We ran r2SCAN on a complex of phosphorus incorporated on the silicon sublattice and the oxygen self-interstitial in alpha-quartz SiO2 in P3_221 (total magnetic moment 0 μB for q = +1 and 1 μB for q = 0, metastable configuration at q = 0) (remark: one vibration describes it poorly; from an extrapolated curve; such barriers missed their lab check, and real ones can be far lower) and found that its classical electron-capture energy barrier from the crossing of the configuration-coordinate curves, initial charge +1 is 0.00 eV, its Marcus barrier for electron capture in charge state +1 is 0.09 eV and its Marcus hole-capture barrier, q = 0 is 0.26 eV.
When N on O's site next to a vacancy of Zn in InGaZnO4 in P2/m (with its cations ordered, on the O site with 3 In + 1 Zn neighbours at a mean 2.12 Å, and after taking an electron on the O site with 2 Ga + 2 Zn neighbours at a mean 1.99 Å, net spin 0 μB at charge +3 and 1 μB at charge +2) is calculated with HSE06 (remark: it has rearranged away from the named sites; the same atoms are lower as another defect; from an extrapolated curve; such barriers missed their lab check, and real ones can be far lower), the classical electron-capture energy barrier from the crossing of the configuration-coordinate curves, initial charge +3 is 0.00 eV, the Marcus barrier for electron capture in charge state +3 is 0.00 eV and the Marcus hole-capture barrier, q = +2 is 0.00 eV.
When O on N's site in wurtzite AlN in P63mc (net spin 0 μB at charge +1 and 1 μB at charge 0) is calculated with DD-r2SCAN (remark: one charge is never the lowest (negative U); from an extrapolated curve; such barriers missed their lab check, and real ones can be far lower), the classical electron-capture energy barrier from the crossing of the configuration-coordinate curves, initial charge +1 is 0.07 eV and the Marcus barrier for electron capture in charge state +1 is 0.09 eV.
When a complex of lithium incorporated on the gallium sublattice and magnesium incorporated on the gallium sublattice in alpha-GaN (total magnetic moment 1 μB for q = 0 and 2 μB for q = -1, metastable configuration at q = 0) is calculated with HSE06 (remark: may be a broken-symmetry spin state; the carrier changes its orbital on the way; from an extrapolated curve; such barriers missed their lab check, and real ones can be far lower), the classical thermal barrier for hole capture from the 1D configuration-coordinate model, starting charge state -1 is 0.02 eV and the Marcus hole-capture barrier, q = -1 is 0.02 eV.